formula & space group & method & result \\
\hline
RuNi$_{3}$Li$_{2}$O$_{8}$ & Cm, No. 8 & r2SCAN+U & ρ$_{calc}$ 5.05 g/cm3; energy relative to competing phases 72 meV atom⁻¹ \\
caesium hexachlorotantalate & C2/c, No. 15 & the Bethe-Salpeter equation (on r2SCAN's bands) & lowest singlet exciton binding energy from the Bethe–Salpeter equation 2.005 eV; energy offset ΔE of the lowest optically bright exciton from the lowest singlet state 620 meV; energy difference ΔE between the first non-dark singlet state and the lowest singlet state 549 meV; total oscillator strength density of the lowest-lying bright exciton 0.17 per nm³; f$_{osc}$ (first bright exciton, optimal polarization) 0.5 per nm³; exciton singlet–triplet splitting 270.6 meV \\